Calculations on the elementary step Al(N(CH3)2)3Cl* → Al(N(CH3)2)2Cl* + N(CH3)2* over the Al-terminated (100) surface of NiAl with r²SCAN+rVV10//rev-vdW-DF2 (remark: the same calculation in rev-vdW-DF2 missed its lab check) yield a transition-state energy relative to the adsorbed reactant of 0.74 eV. Calculations on a single Br atom inserted into amorphous TiSi (in one cell, at the highest saddle of the easiest endless path, with nearby atoms Ti 2.40, Ti 2.42, Ti 2.47, Ti 2.68, Ti 3.00 Å away, without zero-point energy) with r2SCAN meta-GGA (remark: not checked against measurements; a site's energy may be too low, if the glass itself settled; a saddle's energy may be too low, if the glass itself settled; a most stable site has a host atom moved to another place, and a lower one may have been missed; for H in metallic glasses such barriers are mostly above the measured ones; a learned potential made the glass) yield an activation energy for diffusion of 3.27 eV. Calculations on a complex of Zn at the In position and Zr at the In position (Zn(In)–Zr(In)) in cubic diindium trioxide (charge +1, spin 1/2, on the In site with 6 O at a mean 2.19 Å and the In site with 6 O at a mean 2.19 Å, about C1 symmetry, nucleus: In with 6 O at 2.14 to 2.27 Å, 2.27 Å from the atom with the most spin) with r²SCAN on HSE06 geometries (remark: the isotropic part lacks core polarization) yield an isotropic part of the ¹¹⁵In hyperfine interaction of -57.7 MHz and an axial component of the ¹¹⁵In hyperfine tensor, (A∥ − a_iso)/2 of -1.92 MHz. With ωB97X-D3(BJ), we obtain for gaseous Mo((CH3)3CN)2Cl a μ of 3.97 D.